Calculated properties

Task: estimate the DFT (r2SCAN) result for Ge on Si's site in beta-Si3N4 in P63/m (net spin 1 μB at charge -1 and 0 μB at charge -2) (remark: one charge is never the lowest (negative U); it has rearranged away from the named sites).
Answer: mass-weighted displacement ΔQ between charge states -1 and -2 13.95 amu^½ Å and maximum displacement of any atom between the q = -1 and q = -2 geometries 1.58 Å

Task: estimate the HISS result for the Co interstitial (Coᵢ) in baddeleyite-type hafnium oxide (net spin 1 μB at charge 0 and 0 μB at charge -1).
Answer: mass-weighted displacement ΔQ between charge states 0 and -1 2.80 amu^½ Å and maximum displacement of any atom between the q = 0 and q = -1 geometries 0.20 Å